First-principles data

DFT-PBEsol gives monoclinic Ti₂NbWC₃ (space group Cm) (under biaxial strain of +1.2% in the (001) plane) a volume per atom of 11.6 A^3/atom. DFT-r2SCAN predicts that tetragonal V₃Al (space group P4/mmm) has a bulk elastic modulus of 169 GPa. HSE12s gives tetragonal Mn₅Ir₄ (space group I4/mmm) (at 3 gigapascals) (remark: not the ground state) a magnetization M of 2.33 μB per atom. SCAN predicts that tetragonal Na₂H₄InO₄I (space group P4/nmm) (remark: doubtful: it includes the strain energy of another functional's geometry) has a ΔE_f of -1.40 eV per atom. HLE17 predicts that rhombohedral Mg₂In₃MnS₈ (space group R-3m) (at 1 gigapascals) has a magnetization M of 0.29 μB per atom. MACE-MPA-0 (machine-learned potential) gives tetragonal YSc₂SiC (space group P4/mmm) a ΔE_f of -0.63 eV per atom. DFT-PBEsol predicts that monoclinic BeZnSe₂ (space group Cc) (remark: doubtful: it relaxed to a cell whose proportions differ from the given one's by over 8%) has a ΔE_f of -0.72 eV per atom. DFT-r2SCAN predicts that tetragonal Mg₂CuAlTe₄ (space group I-42m) has a bulk elastic modulus of 45 GPa. DFT-PBEsol gives Al3BAs3Sb (space group Amm2) (-2% uniaxial strain along [001]) a computed band-gap energy of 0.69 eV. DFT-r2SCAN predicts that GaVO4 (space group Cmmm) has a harmonic average of the effective mass of holes over crystal directions of 1.757 m0, a modulus of rigidity (Hill average) of 103.7 GPa, a Young's modulus (Voigt–Reuss–Hill average) of 267.7 GPa, a ν (Hill average) of 0.291 and a longitudinal wave speed c_L in a polycrystal of 8.210 km/s. DFT-PBEsol gives monoclinic Cu₂SO₃ (space group P2₁/c) (under biaxial strain of -1.6% in the (010) plane) a computed band-gap energy of 1.58 eV. optPBE-vdW gives rhombohedral ZrHf₂SiC₄ (space group R3m) a N(E) within ~0.2 eV of E_F of 0.157 states/eV per atom. DFT-PBEsol predicts that monoclinic CrInTe₄ (space group P2/m) has a lattice constant a of 5.731 Å, a unit-cell parameter b of 3.864 Å, a length of lattice vector c of 7.466 Å, a theoretical density of 6.869 g/cm³, an average nearest-neighbour interatomic distance of 2.701 Å and a conventional-cell β of 98.01 °. SevenNet-0 (machine-learned potential) predicts that cubic Li₃AuTe₂ (space group I4₁32) (remark: without LO-TO splitting) has a highest phonon wavenumber at q = 0 (without LO–TO splitting) of 259 cm⁻¹. GLLB-SC predicts that trigonal Mg₄S₂SeTe (space group P3m1) (biaxially strained by +2% in the (0001) plane, cell otherwise fixed) has a computed band-gap energy of 3.31 eV. DFT-PBEsol gives LaCoNiAs2 (space group P4/nmm) a N(E) within ~0.2 eV of E_F of 0.562 states/eV per atom. WC predicts that tetragonal cadmium gallate (space group P-42m) has a ΔE_f of -1.52 eV per atom. When CdGa2O4 (Fd-3m) is measured, the formation enthalpy is -1355 kJ/mol (298 K). DFT (LDA) gives cubic MgTiIrGa (space group F-43m) a m_e* of 0.88 m0. DFT-PBEsol predicts that cubic Fe₅Al₃ (space group Im-3m) (under biaxial strain of +1% in the (001) plane) has an elastic strain energy of 2.101 meV atom⁻¹ and an average in-plane normal stress (+ tensile, − compressive) of 3.035 GPa. DFT-r2SCAN gives trigonal VMo₃SSe₇ (space group P3m1) (remark: doubtful: it includes the strain energy of another functional's geometry) a ΔE_f of -0.78 eV per atom. DFT-r2SCAN predicts that K2CuAuCl6 (space group I4/mmm) has a lattice constant a of 6.995 Å, a length of lattice vector c of 10.52 Å, a theoretical density of 3.559 g/cm³ and an average nearest-neighbour interatomic distance of 2.542 Å. DFT-PBEsol gives tetragonal TiPd (space group P4/nmm) a bulk elastic modulus of 159 GPa. vdW-DF predicts that rhombohedral Sb₃Se₄ (space group R-3m) (-1.2% axial strain in the [11-20] direction) has a volume per atom of 30.5 A^3/atom. DFT-HSE06 predicts that tetragonal TiV₅W₂ (space group I4/mmm) (remark: doubtful: it includes the strain energy of another functional's geometry) has a ΔE_f of 0.01 eV per atom. MS-B86bl gives orthorhombic KU₂S₆ (space group Immm) (remark: doubtful: the k-mesh, or the interpolation on it, may be too coarse) a magnetization M of 0.39 μB per atom. TASK predicts that CdS (space group R3m) (-3% uniaxial strain along [1-100]) has a computed direct gap E_g,dir of 2.597 eV. In the lab, unstrained CdS (P63mc) shows a band gap of 2.4 eV (295 K). PBEsol+SOC gives tetragonal Cr₂FeGaN (space group P4/mmm) (under biaxial strain of -1.2% in the (001) plane) a N(E) within ~0.2 eV of E_F of 0.797 states/eV per atom, a largest local spin magnetic moment μ_spin of 1.209 μ_B and a max. abs. orbital moment on a single atom of 0.061 μ_B. DFT-HSE06 predicts that cubic Ti₆Al₂O (space group Fm-3m) has a volume per atom of 14.8 A^3/atom. DFT-r2SCAN gives Cs2LiMnI6 (space group P-3m1) a magnetization M of 0.40 μB per atom. DFT-r2SCAN gives monoclinic ordered Sn₀.₈₇₅Si₀.₁₂₅ (space group Cm) a theoretical density of 5.380 g/cm³, an average nearest-neighbour interatomic distance of 2.728 Å, a lattice constant a of 16.86 Å, a unit-cell parameter b of 4.525 Å, a length of lattice vector c of 7.848 Å and a conventional-cell β of 117.6 °. PET-OMat-S (machine-learned potential) predicts that CuAuBiSn2 (space group P3m1) (remark: without LO-TO splitting) has a highest phonon wavenumber at q = 0 (without LO–TO splitting) of 165 cm⁻¹. HSE06+D3 predicts that monoclinic ordered GaI₀.₅Br₀.₅ (space group C2/m) (under biaxial strain of -1.6% in the (001) plane) has a d_max from Br to its first coordination shell of 2.554 Å and an out-of-plane strain ε_⊥ for the (001) orientation of 2.352 %.